First-principles data

crystal & system & method & remark & energy relative to 0.5 anatase TiO2 + 0.5 rutile GeO2 [meV per formula unit] \\
\hline
superlattice of alternating (100) layers of anatase TiO$_2$ and GeO$_2$ & 2:2 cation layers per repeat, no external stress & LDA & not checked against measurements & 162.7 \\